monoclinic MgCaO4 (#14) | SevenNet-l3i5 (machine-learned potential) | ΔH_f: -1.81 eV/atom
monoclinic Nb2Sn2PtS10 (#8) | DFT-LDA (remark: doubtful: it includes the strain energy of another functional's geometry) | ΔH_f: -0.77 eV/atom
cubic AlWTaTi (#216) | GGA-PBEsol | ΔH_f: -0.17 eV/atom
Mn2VB4 (P1) | r2SCAN meta-GGA | ΔH_f: -0.55 eV/atom
orthorhombic Zn2BaSb2 (#62) | DFT-LDA (remark: doubtful: it includes the strain energy of another functional's geometry) | ΔH_f: -0.48 eV/atom
hexagonal HgP2 (#194) | GGA-PBEsol | ΔH_f: 0.03 eV/atom
orthorhombic GaAlNi8Fe6 (#65) | HSE06 hybrid DFT (remark: doubtful: it includes the strain energy of another functional's geometry) | ΔH_f: -0.22 eV/atom
hexagonal Sn5Sc3 (#189) | MS2 (remark: doubtful: it includes the strain energy of another functional's geometry) | ΔH_f: -0.47 eV/atom
tetragonal Pd2Ti2ZrHf (#139) | GGA-PBEsol | ΔH_f: -0.47 eV/atom
MgZn3Se3Te (R3m) | rMS-RPBEl (remark: doubtful: it includes the strain energy of another functional's geometry) | ΔH_f: -0.70 eV/atom
Na4Lu4Se5S3 (Cm) | GGA-PBEsol | ΔH_f: -1.72 eV/atom
Ti6SnGePt (P-6) | HSE06 hybrid DFT | ΔH_f: -0.58 eV/atom
Fr2NaFeCl6 (Fm-3m) | r²SCAN+rVV10 (remark: doubtful: it includes the strain energy of another functional's geometry) | ΔH_f: -1.88 eV/atom
Fe3Pt4Ni2 (C2/m) | SevenNet-0 (machine-learned potential) | ΔH_f: -0.15 eV/atom
tetragonal RaFAt (#129) | HSE06 hybrid DFT | ΔH_f: -3.05 eV/atom
rhombohedral BiBa2I (#166) | WC (remark: doubtful: it includes the strain energy of another functional's geometry) | ΔH_f: -1.40 eV/atom
monoclinic As3PTe6 (#8) | PBEsol+D3(BJ) (remark: doubtful: it includes the strain energy of another functional's geometry) | ΔH_f: 0.11 eV/atom
monoclinic Na3ScF6 (sodium hexafluoroscandate) (#14) | PET-MAD-S 1.6 (machine-learned potential) | ΔH_f: -3.55 eV/atom
monoclinic TiZrHf2Te8 (#12) | r²SCAN+D3(BJ) | ΔH_f: -0.96 eV/atom
monoclinic InBa2Te4 (#11) | r²SCAN+SOC | ΔH_f: -1.35 eV/atom
rock-salt ScSe (Fm-3m) | GGA-PBEsol | ΔH_f: -1.68 eV/atom
triclinic HfSe2I2 (#2) | vdW-DF (remark: doubtful: it includes the strain energy of another functional's geometry) | ΔH_f: -1.01 eV/atom
rhombohedral Sn2VNb4 (#166) | r2SCAN meta-GGA | ΔH_f: -0.12 eV/atom
tetragonal CaSrGe (#129) | PBEsol+D3(BJ) (remark: doubtful: it includes the strain energy of another functional's geometry) | ΔH_f: -0.61 eV/atom
orthorhombic Li9SbAs2 (#71) | MACE-MPA-0 (machine-learned potential) | ΔH_f: -0.66 eV/atom
trigonal GaCrTaC (#164) | PET-OMat-S (machine-learned potential) | ΔH_f: -0.33 eV/atom
tetragonal Al2CuSe4 (#121) | r2SCAN meta-GGA | ΔH_f: -0.75 eV/atom
tetragonal Zn2AuMg (#139) | DFT-LDA (remark: doubtful: it includes the strain energy of another functional's geometry) | ΔH_f: -0.27 eV/atom
Sc3GaO (P63/mmc) | DFT-LDA (remark: doubtful: it includes the strain energy of another functional's geometry) | ΔH_f: -1.73 eV/atom
tetragonal NiPtSi (#129) | r²SCAN+rVV10 | ΔH_f: -0.66 eV/atom
monoclinic In3Al5Hg2Sb8Te2 (#6) | r2SCAN meta-GGA | ΔH_f: -0.24 eV/atom
Nb4Co3Ir (Pm) | GGA-PBEsol (remark: doubtful: it relaxed to a cell whose proportions differ from the given one's by over 8%) | ΔH_f: -0.24 eV/atom